Simulation summary

[r2SCAN+rVV10] BaI2 in Fm-3m: lowest optical phonon frequency = 82 cm^-1, highest phonon frequency = 121 cm^-1
[r2SCAN+rVV10] TlGa2AsSe6 in P1: lowest optical phonon frequency = 24 cm^-1, highest phonon frequency at Γ with the non-analytical term correction = 299 cm^-1, vibrational frequency of thallium moving in phase with its own copies = 31 cm^-1
[r2SCAN+rVV10] Ba2SrI6 in P-62m: lowest optical phonon frequency = 46 cm^-1, highest phonon frequency = 140 cm^-1
[r2SCAN+rVV10] BeBrCl in Cmmm: lowest optical phonon frequency = -20 cm^-1, highest phonon frequency at Γ with the non-analytical term correction = 623 cm^-1
[r2SCAN+rVV10] BaZnOS in Cmcm: lowest optical phonon frequency = 74 cm^-1, highest phonon frequency at Γ with the non-analytical term correction = 641 cm^-1, summed width of the hyperbolic frequency windows = 302 cm^-1